Task: estimate the ωB97M-V/SMD//B3LYP-D4 with no outer waters result for [Si(C₂H₂O₃)(OH)₃]- in aqueous media (trigonal bipyramidal, singlet, ligand bound by 1 alcohol O and 1 carboxyl O; ligand, in any protonation state: glycolate).
Answer: q_IAO(Si) 1.87 e, intrinsic atomic orbital charge on the glycolate ligand -1.26 e, mean IAO partial charge on the OH ligands -0.54 e and net atomic charge of the most positive H from IAO population analysis 0.405 e

Q: What does ωB97M-V/SMD//B3LYP-D4 with no outer waters give for aqueous [SiO2F(OH)]²⁻ (tetrahedral, singlet)?
A: The q_IAO(Si) is 1.81 e, the IAO atomic charge of the fluorine ligand is -0.65 e, the IAO charge q(O_oxo), mean per ligand is -1.29 e, the q_IAO(OH ligand) is -0.57 e and the net atomic charge of the most positive H from IAO population analysis is 0.396 e.